First-principles data

According to RPBE//rev-vdW-DF2, CH$_{3}$CH$_{2}$CHC on Al/Ir-terminated IrAl(110) (remark: the same calculation in rev-vdW-DF2 missed its lab check) has a ΔE$_{form}$ (ref. CH$_{4}$(g) and H$_{2}$(g)) of 4.38 eV.